Computed values

LDA on r2SCAN+rVV10 geometries gives an unsupported ZnO(100) film (NaCl structure, Fm-3m, 8 cation layers) (2×2 surface unit cell, area 36 Å², H2O adsorbed on both sides, 4 on each) (remark: the same calculation in r2SCAN+rVV10 missed its lab check) a surface energy (mean of both faces, relative to the crystal and free H2O at 0 K) of -1.13 J m⁻² and an energy of adsorption on the initially bare film, per H2O (negative when energetically favoured) of -1.187 eV.

DFT (r2SCAN) predicts that an additional molybdenum atom in the amorphous Na2Si2O5 matrix (q = +3, E_F = E_g/2 above the VBM, average of the lowest-energy sites of all cells) (remark: not checked against measurements; a learned potential made the glass) has a solution energy with bulk molybdenum as the reference state of 2.63 eV and a solution energy relative to an isolated Mo atom of -2.99 eV.

r2SCAN+rVV10 predicts that the etch step *Al + *OH + HBr(g) → *Al-Br + H2O(g) (HBr turning OH into H2O) on alpha-Al2O3(0001) bearing 5.1 terminal OH/nm² and 5.1 bridging OH/nm² (1.37 nm² surface cell) (remark: other bonds change too; the saddle covers only a later part of the step; so low a frequency is only rough) has a TS imag. freq. (lower limit) of 71 cm-1.

harmonic transition-state theory on r2SCAN+rVV10//rev-vdW-DF2 gives the Langmuir–Hinshelwood step BH3* + Cl* → BH2* + HCl* on the (211) surface of Rh precovered with 5.6 Cl per nm² (surface cell area 1.07 nm²) (remark: the same calculation in rev-vdW-DF2 missed its lab check on clean surfaces' barriers; the layer rearranges into a higher form than its reference, and a lower one may exist; the slab's lower magnetic state isn't used) a log10 of the forward rate constant in s⁻¹ at 200 °C, per site at unit coverages of 2.3, a log10 of the forward rate constant in s⁻¹ at 300 °C, per site at unit coverages of 4.3, a log10 of the forward rate constant in s⁻¹ at 400 °C, per site at unit coverages of 5.7 and a log10 of the site-normalized backward rate constant in s⁻¹ at unit coverages, 300 °C of 5.5.

ωB97M-V/SMD//B3LYP-D4 gives HF2⁻-induced Si–C bond scission in Si(OH)3–CH3 (low-k OSG cluster model) in aqueous solution (2 added explicit waters, c(etchant) = 1 mol/L, along the associative path) (remark: this method missed its lab check) a gas-phase electronic term ΔE‡_gas of the Gibbs energy of activation at 25 °C of 51.8 kJ/mol, a continuum solvation component of the Gibbs free energy barrier at 25 °C of 42.5 kJ/mol, a ZPE contribution to ΔG‡ at 25 °C of 4.8 kJ/mol, a thermal enthalpy term ΔH‡_therm of the Gibbs energy of activation at 25 °C of -0.1 kJ/mol and a -TΔS term in the Gibbs free energy barrier at 25 °C of 50.5 kJ/mol.

r2SCAN on r2SCAN+rVV10 geometries gives an S atom (bonded to 3 Ta of the surface) of reacted EtSH (split into C2H5 (on Ta), S (on Ta) and H (on Ta)) on bare θ-TaN(0001), ending in Ta (adsorbate coverage of 1.12 per nm²) (remark: the surface is metastable, as it has a lower form; other products may be lower) a ground-state partial charge on S from Bader analysis of -0.98 e, a final-state Bader charge of S, including the core-hole charge of -0.70 e and an increase in the adsorbate's Bader electron population with the core hole (an overestimate of the charge transfer) of 0.74.

PBEsol ΔSCF on r2SCAN geometries predicts that a Si substitutional on Al complexed with a La vacancy defect (Si_Al–Vac_La) in rhombohedral perovskite LaAlO3 (charge -2, atom: O with 2 Al at 1.85 to 1.86 Å and 3 La at 2.59 to 2.67 Å, 2.7 Å from the defect) (remark: such values missed their lab check) has an O 1s core-level shift relative to the perfect crystal of -0.45 eV.

RPBE predicts that a CsCl-type NiAl bicrystal with W-for-Ni substitution at its Σ5 (310)[001] symmetric tilt boundary (boundary loaded with 1.29 solute atoms per nm²) (remark: not checked against measurements) has a segregation energy at the most favorable site relative to the corresponding bulk NiAl site, negative if segregating of -1.05 eV.

r2SCAN+rVV10 predicts that the band of the antisymmetric Mo-O stretch of O bonded to three Mo and Si (the lower in wavenumber of 2 such; one mode per cell) at the reacting site after the step SiMe3(NMe2) → SiMe3* + NMe2* on Mo(110), with half a layer of O in threefold hollows (2×1) (1.1 nm² cell) (remark: not checked against measurements; the product may have lower forms) has an out-of-plane IR intensity per cell of 0.0 km/mol.

r2SCAN on r2SCAN+rVV10 geometries predicts that a surface O atom (bonded to H and Ti, and to Hf of the adsorbate; 0.5 Å above the adsorbate-free surface's top heavy atom) beside intact adsorbed HfCl4 on OH-terminated anatase TiO2(001) (4.7 terminal OH nm⁻²) (adsorbate coverage of 0.78 per nm²) (remark: the real surface's full reconstruction is left out) has a ground-state partial charge on O from Bader analysis of -1.26 e and a final-state Bader charge of O, including the core-hole charge of -0.82 e.

rev-vdW-DF2 gives an adsorbed F adatom on a free-standing single puckered layer of SnSe (remark: a carrier spreads over the cell; its spin or shape changed in this method; not checked against measurements) an uncharged-defect formation energy (μ from F2 gas) of -2.57 eV.

HSE06-D3(BJ)//r2SCAN+rVV10 predicts that the etch step (*Ge)2GeBr2 + HBr(g) → (*Ge)GeBr3 + *GeH (HBr breaking the Ge-Ge back bond; once the site has reacted with 1 HBr) on Ge(100)-(2×1), with one Br on each dimer atom (1.28 nm² cell) (remark: not checked against measurements; includes the strain of a crowded layer) has an energy of adsorption before reaction (negative = favourable) of -0.29 eV and a product energy minus the sum of the isolated reactant energies of -0.17 eV.